Calculated properties

- a-AsSeS (atomic ratio As:Se:S = 7:22:71): r2SCAN with HSE06's shift (remark: a learned potential made the glass) index of refraction at 1550 nm 2.242
- Ca7Zr2Mg metallic glass: r2SCAN meta-GGA (remark: a learned potential made the glass) density 2.183 g cm⁻³, average coordination number 12.3, bond length (mean) 3.715 Å, energy of formation from the elements 0.144 eV/atom
- a-SiBC:H (5 at.% Si, 35 at.% B, 14 at.% C and 46 at.% H, 1.789 g/cm3): r2SCAN meta-GGA (remark: a learned potential made the glass) low-frequency dielectric constant 7.01
- a-Si–Mg–Sr–B–O–N (20.3 at.% Si, 9.4 at.% Mg, 8.5 at.% Sr, 2.4 at.% B, 53.4 at.% O and 5.9 at.% N): r2SCAN+rVV10 (remark: a learned potential made the glass) density 3.127 g cm⁻³, modulus of elasticity 73.4 GPa, average cation coordination number 4.71, bond length (mean) 2.023 Å, energy of formation from the elements -2.86 eV/atom
- a-Ta–Bi–O (23.8 at.% Ta, 6.7 at.% Bi and 69.5 at.% O): r2SCAN+rVV10 (remark: a learned potential made the glass) density 7.891 g cm⁻³, modulus of elasticity 82.4 GPa, average cation coordination number 5.67, bond length (mean) 2.038 Å, energy of formation from the elements -2.75 eV/atom
- a-GaTe (atomic ratio Ga:Te = 19:81): r2SCAN meta-GGA (remark: a learned potential made the glass) low-frequency dielectric constant 28.7
- a-Si–K–P–O (18.6 at.% Si, 10.4 at.% K, 8.2 at.% P and 62.8 at.% O): r2SCAN meta-GGA (remark: a learned potential made the glass) low-frequency dielectric constant 5.03
- a-Si–B–Al–O (23.6 at.% Si, 6.7 at.% B, 4.9 at.% Al and 64.7 at.% O): r2SCAN meta-GGA (remark: a learned potential made the glass) low-frequency dielectric constant 3.91
- a-SiC (2.539 g/cm3): r2SCAN+rVV10 (remark: a learned potential made the glass) modulus of elasticity 234 GPa, bond length (mean) 1.940 Å, energy of formation from the elements 0.244 eV/atom, hydrostatic pressure -13 GPa
- a-Ta–Ge–La–Si–O (15.6 at.% Ta, 8.8 at.% Ge, 3.4 at.% La, 3.4 at.% Si and 68.7 at.% O): r2SCAN+rVV10 (remark: a learned potential made the glass) density 5.839 g cm⁻³, modulus of elasticity 66.9 GPa, average cation coordination number 5.21, bond length (mean) 1.973 Å, energy of formation from the elements -2.75 eV/atom
- amorphous B52Al48 oxide: r2SCAN meta-GGA (remark: a learned potential made the glass) low-frequency dielectric constant 5.82
- a-Zn–Ge–Si–O (20 at.% Zn, 12 at.% Ge, 8 at.% Si and 60 at.% O): r2SCAN meta-GGA (remark: a learned potential made the glass) low-frequency dielectric constant 8.64
- a-Si–Al–Y–O–N (23.8 at.% Si, 11.5 at.% Al, 3.1 at.% Y, 46.3 at.% O and 15.4 at.% N): r2SCAN with HSE06's shift (remark: a learned potential made the glass) computed band gap energy by the Tauc method 5.42 eV, index of refraction at 633 nm 1.712
- a-Bi–Zr–Ta–O (17.9 at.% Bi, 14.3 at.% Zr, 3.6 at.% Ta and 64.3 at.% O): r2SCAN+rVV10 (remark: a learned potential made the glass) density 7.274 g cm⁻³, modulus of elasticity 76.7 GPa, average cation coordination number 5.74, bond length (mean) 2.189 Å, energy of formation from the elements -2.52 eV/atom
- a-GeSe (atomic ratio Ge:Se = 24:76): r2SCAN+rVV10 (remark: a learned potential made the glass) density 4.117 g cm⁻³, modulus of elasticity 13.7 GPa, average coordination number 2.48, bond length (mean) 2.376 Å, energy of formation from the elements -0.136 eV/atom
- amorphous Si67B33 oxynitride with 58% N: r2SCAN+rVV10 (remark: a learned potential made the glass) density 2.589 g cm⁻³, modulus of elasticity 153 GPa, average cation coordination number 3.67, bond length (mean) 1.629 Å, energy of formation from the elements -1.67 eV/atom
- NiCoFeB metallic glass (atomic ratio Ni:Co:Fe:B = 43:30:10:17): r2SCAN meta-GGA (remark: a learned potential made the glass) density 8.296 g cm⁻³, average coordination number 11.9, bond length (mean) 2.408 Å, energy of formation from the elements 0.0112 eV/atom
- a-SiAsSe (atomic ratio Si:As:Se = 45:6:49): r2SCAN meta-GGA (remark: a learned potential made the glass) low-frequency dielectric constant 7.99
- amorphous Ge32S48Te20: r2SCAN with HSE06's shift (remark: a learned potential made the glass; this method failed a lab check: Tauc gap, between like materials) computed band gap energy by the Tauc method 1.20 eV
- a-B–Y–Si–O–N (15.3 at.% B, 13.6 at.% Y, 11.2 at.% Si, 47.9 at.% O and 12 at.% N): r2SCAN meta-GGA (remark: a learned potential made the glass) low-frequency dielectric constant 10.3
- a-Si–B–Ca–O (20.4 at.% Si, 13.8 at.% B, 2.2 at.% Ca and 63.6 at.% O): r2SCAN+rVV10 (remark: a learned potential made the glass) density 2.168 g cm⁻³, modulus of elasticity 47.0 GPa, average cation coordination number 3.75, bond length (mean) 1.615 Å, energy of formation from the elements -2.83 eV/atom
- a-GeAsSeS (atomic ratio Ge:As:Se:S = 6:44:37:13): r2SCAN+rVV10 (remark: a learned potential made the glass) density 4.130 g cm⁻³, modulus of elasticity 16.2 GPa, average coordination number 2.56, bond length (mean) 2.402 Å, energy of formation from the elements -0.0468 eV/atom
- amorphous Si72P28 oxide: r2SCAN+rVV10 (remark: a learned potential made the glass) density 2.353 g cm⁻³, modulus of elasticity 60.8 GPa, average cation coordination number 4.04, bond length (mean) 1.602 Å, energy of formation from the elements -2.74 eV/atom
- a-GeSbSe (atomic ratio Ge:Sb:Se = 15:50:35): r2SCAN with HSE06's shift (remark: a learned potential made the glass; this method failed a lab check: Tauc gap, between like materials) computed band gap energy by the Tauc method 0.432 eV
- a-Si–Al–O (24.6 at.% Si, 10.5 at.% Al and 64.9 at.% O): r2SCAN meta-GGA (remark: a learned potential made the glass) low-frequency dielectric constant 4.77
- a-Si–Al–B–O–N (22.6 at.% Si, 12.3 at.% Al, 6.2 at.% B, 31.3 at.% O and 27.7 at.% N): r2SCAN+rVV10 (remark: a learned potential made the glass) density 2.704 g cm⁻³, modulus of elasticity 148 GPa, average cation coordination number 3.90, bond length (mean) 1.705 Å, energy of formation from the elements -2.00 eV/atom
- a-SiCN:H (20 at.% Si, 15 at.% C, 15 at.% N and 50 at.% H, 2.166 g/cm3): r2SCAN meta-GGA (remark: a learned potential made the glass) low-frequency dielectric constant 5.68
- CoZrNb metallic glass (atomic ratio Co:Zr:Nb = 85:8:7): r2SCAN meta-GGA (remark: a learned potential made the glass) density 8.670 g cm⁻³, average coordination number 12.6, bond length (mean) 2.598 Å, energy of formation from the elements 0.0362 eV/atom
- a-Si–K–Mg–O (28.5 at.% Si, 5.2 at.% K, 3.3 at.% Mg and 63 at.% O): r2SCAN meta-GGA (remark: a learned potential made the glass) low-frequency dielectric constant 5.07
- a-In–Zn–Sn–W–O (11.1 at.% In, 9.3 at.% Zn, 8.3 at.% Sn, 7.2 at.% W and 64.1 at.% O): r2SCAN with HSE06's shift (remark: a learned potential made the glass) computed band gap energy by the Tauc method 3.33 eV, index of refraction at 633 nm 2.060
- a-SbSe (atomic ratio Sb:Se = 43:57): r2SCAN with HSE06's shift (remark: a learned potential made the glass) index of refraction at 1550 nm 3.543
- a-Ti–Al–O (29.9 at.% Ti, 4.1 at.% Al and 66 at.% O): r2SCAN with HSE06's shift (remark: a learned potential made the glass) computed band gap energy by the Tauc method 4.02 eV, index of refraction at 633 nm 2.346